formula & symmetry & theory & total energy with respect to the R3̄c structure [meV per atom] \\
\hline
Lu2Se3 & P21/m & r²SCAN+SOC & 71.87 \\